crystal  symmetry  case  method  result
Ti-Mo compound TiMo$_5$  Cmmm  -  r²SCAN  density of states within about 0.2 eV of the Fermi level 0.444 states/eV per atom
W$_2$AlC (tungsten aluminum carbide)  P6$_3$/mmc  -2.25% biaxial strain in the (10-10) plane, other dimensions held  optB88-vdW  density of states within about 0.2 eV of the Fermi level 0.603 states/eV per atom; energy relative to the unstrained cell 22.76 meV/atom; mean in-plane stress, positive in tension -12.98 GPa